PET-MAD-S 1.6 (machine-learned potential) predicts that PbSe (P21/m) (pressure: 1.5 GPa) has a lowest zone-center optical phonon frequency (negative if imaginary) of 29.83 cm⁻¹.